formula & space group & case & functional & remark & energy of substitution [eV] \\
\hline
ordered Sn$_{0.3}$Ge$_{0.6}$Si$_{0.1}$ & Cm & Pb incorporated on the Sn sublattice (site 1 of 3), substituted fraction x = 1/9 & r²SCAN & - & 0.5 \\
Cu2CdGeTe4 & I-42m & Mg substituting for Cu, 1 in 8 & PBEsol & - & -0.9 \\
Al1 Li1 O4 Zn2 & I$\bar{4}$2m & Pb incorporated on the Al sublattice, substituted fraction x = 1/5 & r²SCAN & - & 6.9 \\
B19 TiPd & - & Nb incorporated on the Ti sublattice, substituted fraction x = 1/16 & SG4 & doubtful: it includes the strain energy of another functional's geometry & 0.6 \\
Al3 Pt5 & Pbam & Ni incorporated on the Pt sublattice (next to 5 Al and 7 Pt), substituted fraction x = 1/20 & r2SCAN+rVV10 & - & 0.5 \\
Fe1 Si2 & Cmce & Ag incorporated on the Fe sublattice (site 2 of 2), substituted fraction x = 1/8 & r²SCAN & - & 3.9 \\
F6 Ga1 Tl1 & R$\bar{3}$ & Si incorporated on the Ga sublattice, substituted fraction x = 1/4 & r²SCAN & - & -2.4 \\
Ta2Si & I4/mcm & Bi substituting for Si, 1 in 8 & optB88-vdW & doubtful: it includes the strain energy of another functional's geometry & 4.8 \\